DFT results

Crystal; Space group; Case; Method; Energy relative to the rutile phase [meV atom⁻¹]
rutile germanium dioxide; P4_2/mnm; started as Pnnm; PBE; 0.000